DFT results

revTPSS run on orthorhombic GeSi3O8 in Cmmm finished: orientationally averaged effective hole mass (harmonic average) = 1.259 m_e
BLYP run on tetragonal KLaTi2O6 in I-42m (remark: doubtful) finished: orientationally averaged effective hole mass (harmonic average) = 1.369 m_e
GGA-PBEsol run on monoclinic In4P3Sb in Cm finished: formation energy = -0.14 eV atom⁻¹
EAM (force field) run on orthorhombic CoCu2Al in Immm finished: lowest Γ-point phonon frequency excluding acoustic modes (imaginary reported as negative) = -55.54 1/cm
GLLB-SC run on orthorhombic TlCl in Cmcm, +0.5% (100) biaxial strain (remark: doubtful) finished: electron band mass = 0.34 m_e [measured: unstrained TlCl (phase not stated): electron mass = 0.551 m_e (polaron mass, at 5 K or lower, cyclotron resonance)]
PBE+U run on KLaVO4 in Pbcm finished: formation energy = -2.96 eV atom⁻¹
GGA-PBE run on LaSi2NbO8 in I-4m2, +2.25% biaxial strain in the (001) plane, other dimensions held finished: theoretical minimum direct energy gap = 2.130 eV
PET-OMat-S (machine-learned potential) run on orthorhombic CoNiGeSi in Pmm2 finished: formation energy = -0.28 eV atom⁻¹
PET-MAD-S 1.6+D3(BJ) (machine-learned potential) run on Ba2PbSnCl8 in P4mm (remark: without LO-TO splitting) finished: maximum zone-center phonon frequency (no LO-TO splitting) = 290 1/cm
TPSS run on monoclinic Pb2SiC in Cm finished: density of states within about 0.2 eV of the Fermi energy = 0.372 states/eV per atom
SevenNet-0 (machine-learned potential) run on CaTe3 in P4/mmm (remark: without LO-TO splitting) finished: maximum zone-center phonon frequency (no LO-TO splitting) = 150 1/cm
r²SCAN run on In2PAs in P3m1, +3% biaxial strain in the (0001) plane (remark: without LO-TO splitting) finished: maximum zone-center phonon frequency (no LO-TO splitting) = 318 1/cm